Q: What does RPBE give for LiBGeO$_{4}$(100) surface (space group I$\bar{4}$) (d$_{slab}$ = 11.4 Å)?
A: The ionisation energy is 6.98 eV.